Computed values

Hf<sub>2</sub>Zr<sub>3</sub>O<sub>10</sub> in I4/mmm, under biaxial strain of +1.2% in the (001) plane; MACE-MPA-0 (machine-learned potential); energy relative to the unstrained cell: 5.847 meV/atom; mean in-plane stress, positive in tension: 6.826 GPa
PtPdSi<sub>2</sub> in Pmn2<sub>1</sub>, strained +1.12% in shear between [001] and [100]; CHGNet 0.3.0 (machine-learned potential); energy relative to the unstrained cell: 0.099 meV/atom; shear stress: 0.267 GPa
MgZn<sub>2</sub>O<sub>3</sub> in Imm2, under uniaxial strain of +1.2% in the [001] direction; rigid-ion Morse (force field); energy relative to the unstrained cell: 0.214 meV/atom; uniaxial stress, positive in tension: 0.511 GPa
Ga<sub>8</sub>Se<sub>5</sub>S<sub>3</sub> in P3m1, biaxially strained by +1% in the (0001) plane, cell otherwise fixed; PBE+D3(BJ); energy relative to the unstrained cell: 1.764 meV/atom; mean in-plane stress, positive in tension: 1.180 GPa
BaSrTiZrO<sub>6</sub> in F-43m, under biaxial strain of -1.6% in the (001) plane; PBEsol; energy relative to the unstrained cell: 8.426 meV/atom; mean in-plane stress, positive in tension: -6.478 GPa
defect chalcopyrite HgGa<sub>2</sub>S<sub>4</sub>, under biaxial strain of +1% in the (001) plane; MACE-MPA-0 (machine-learned potential); energy relative to the unstrained cell: 0.615 meV/atom; mean in-plane stress, positive in tension: 0.404 GPa
Br2Cl3F3 in Cm, -2.4% uniaxial strain along [010]; PBE+D3(BJ); energy relative to the unstrained cell: 1.100 meV/atom; uniaxial stress, positive in tension: -0.366 GPa
hexagonal close-packed Cd, under biaxial strain of -1% in the (0001) plane; MACE-MPA-0 (machine-learned potential); energy relative to the unstrained cell: 1.169 meV/atom; mean in-plane stress, positive in tension: -0.861 GPa
Ga<sub>6</sub>AlP<sub>7</sub> in R3m, under uniaxial strain of +2% in the [11-20] direction; GFN1-xTB (tight binding); energy relative to the unstrained cell: 2.728 meV/atom; uniaxial stress, positive in tension: 1.943 GPa
GeSi<sub>2</sub>O<sub>6</sub> in C222, under uniaxial strain of -1% in the [100] direction; optB88-vdW; energy relative to the unstrained cell: 0.793 meV/atom; uniaxial stress, positive in tension: -1.088 GPa
Zn<sub>5</sub>S<sub>4</sub>Se in R3m, under uniaxial strain of +0.5% in the [1-100] direction; PET-OMat-S (machine-learned potential); energy relative to the unstrained cell: 0.151 meV/atom; uniaxial stress, positive in tension: 0.455 GPa
SnGeO4 in P-421m, +2.25% shear strain between [100] and [001]; PBE+D3; energy relative to the unstrained cell: 1.622 meV/atom; shear stress: 2.007 GPa
HgZn<sub>4</sub>Se<sub>4</sub>Te in Imm2, biaxially strained by +2.4% in the (001) plane, cell otherwise fixed; PBE; energy relative to the unstrained cell: 9.292 meV/atom; mean in-plane stress, positive in tension: 2.378 GPa
Sr<sub>2</sub>MnCoO<sub>6</sub> in P4/mmm, under biaxial strain of -1.5% in the (110) plane; PET-OMat-S (machine-learned potential); energy relative to the unstrained cell: 4.189 meV/atom; mean in-plane stress, positive in tension: -4.022 GPa
W5GeSi9 in Imm2, -2.4% uniaxial strain along [010]; PET-OMAD-S (machine-learned potential); energy relative to the unstrained cell: 8.411 meV/atom; uniaxial stress, positive in tension: -8.360 GPa
ZnTe, under biaxial strain of +1.2% in the (001) plane; PET-OMAD-S (machine-learned potential); energy relative to the unstrained cell: 1.527 meV/atom; mean in-plane stress, positive in tension: 0.725 GPa